First-principles data

formula, symmetry, case, method, remark, result
MgCd2ZnS4, P3m1, +2% uniaxial strain along [1-100], PET-OMat-S (machine-learned potential), -, strain energy 1.627 meV per atom; uniaxial stress σ (positive in tension) 1.092 GPa
Ga3InS2Se2, "P3m1, trigonal", "-2.25% (0001) biaxial strain, out-of-plane dimension fixed", PBE+D4, -, strain energy 9.593 meV per atom; average in-plane stress (tensile positive) -2.967 GPa
PTa, "I41md, tetragonal", -4.5% axial strain along [100] at fixed cross-section, PBEsol, -, strain energy 40.28 meV per atom; uniaxial stress σ (positive in tension) -18.89 GPa
Cd4SSe2Te, "P3m1, trigonal", (0001) plane strained biaxially by +2%, PBEsol, -, strain energy 4.906 meV per atom; average in-plane stress (tensile positive) 1.496 GPa
N2TiVW2, "C2221, orthorhombic", (001) plane strained biaxially by -3%, PET-OMat-S (machine-learned potential), -, strain energy 27.86 meV per atom; average in-plane stress (tensile positive) -14.05 GPa
YSc6InN8, Cmmm, +3% biaxial strain in the (001) plane, PET-OMAD-S (machine-learned potential), -, strain energy 26.96 meV per atom; average in-plane stress (tensile positive) 11.81 GPa
cubic BaTiO3, Pm-3m, -1.2% biaxial strain in the (001) plane, CHGNet 0.3.0 (machine-learned potential), -, strain energy 3.288 meV per atom; average in-plane stress (tensile positive) -3.348 GPa
zinc-blende SZn, "F-43m, cubic", strained +4.5% in shear between [110] and [001], PBE, -, strain energy 5.881 meV per atom; τ_shear 2.076 GPa
Ge2N8Si3Sn, "Pm, monoclinic", (010) plane strained biaxially by +2.4%, r2SCAN, -, strain energy 17.47 meV per atom; average in-plane stress (tensile positive) 9.645 GPa
Na6OS5, "P31m, trigonal", (0001) plane strained biaxially by +3.6%, PBEsol, -, strain energy 9.873 meV per atom; average in-plane stress (tensile positive) 1.903 GPa
W2CuAl5, P4/mmm, +0.8% biaxial strain in the (110) plane, PBE, doubtful: the result may have an error that comes from the set-up or the analysis, strain energy 1.906 meV per atom
ZrO2, P42/nmc, "+2% biaxial strain in the (001) plane, other dimensions held", PBE, -, strain energy 14.49 meV per atom; average in-plane stress (tensile positive) 10.07 GPa
CaF2Na2O, "P4/mmm, tetragonal", uniaxially strained by +0.5% along [001], revPBE+D3(BJ), -, strain energy 0.186 meV per atom; uniaxial stress σ (positive in tension) 0.687 GPa
Cd3SSe3Zn, "Pm, monoclinic", "+2.4% (001) biaxial strain, out-of-plane dimension fixed", Stillinger-Weber (force field), -, strain energy 12.56 meV per atom; average in-plane stress (tensile positive) 3.159 GPa
Ga2Al2BP5, R3m, -1.5% uniaxial strain along [11-20], GFN1-xTB (tight binding), -, strain energy 1.357 meV per atom; uniaxial stress σ (positive in tension) -1.477 GPa
ordered Hf0.25Zr0.75O2, "P-4m2, tetragonal", strained +3.6% in shear between [110] and [001], PBEsol, -, strain energy 1.404 meV per atom; τ_shear 1.151 GPa
GeSeSn4Te4, "R3m, rhombohedral", (0001) plane strained biaxially by +1.2%, PET-OMAD-S (machine-learned potential), -, strain energy 1.235 meV per atom; average in-plane stress (tensile positive) 0.572 GPa
ordered Zr0.75Ti0.25O2, "I-42m, tetragonal", (001) plane strained biaxially by -1%, PET-OMat-S (machine-learned potential), -, strain energy 3.317 meV per atom; average in-plane stress (tensile positive) -4.760 GPa
InGaAlSb3, P3m1, "+3.6% uniaxial strain along [11-20], other dimensions held", PBEsol, -, strain energy 9.610 meV per atom; uniaxial stress σ (positive in tension) 2.806 GPa
O6Pb2TiZr, "P4mm, tetragonal", uniaxially strained by +0.5% along [110], PBE, -, strain energy 0.210 meV per atom; uniaxial stress σ (positive in tension) 0.743 GPa
SnSi4C5, I-4m2, -1.5% biaxial strain in the (001) plane, GFN1-xTB (tight binding), -, strain energy 5.807 meV per atom; average in-plane stress (tensile positive) -5.403 GPa
trirutile F6Li2Ti, -, uniaxially strained by -1.5% along [100], LDA, -, strain energy 0.459 meV per atom; uniaxial stress σ (positive in tension) -0.739 GPa
HgO3Zn2, "R3, rhombohedral", (0001) plane strained biaxially by +1.2%, vdW-DF-C09, -, strain energy 1.509 meV per atom; average in-plane stress (tensile positive) 1.429 GPa
Ba2O9SrTi3, "P3m1, trigonal", (001) plane strained biaxially by -1.5%, MACE-MPA-0 (machine-learned potential), "doubtful: the cells may differ in a second way, such as a distortion that only some of them made, so their differences needn't come from the stated change", strain energy 5.137 meV per atom; average in-plane stress (tensile positive) -4.578 GPa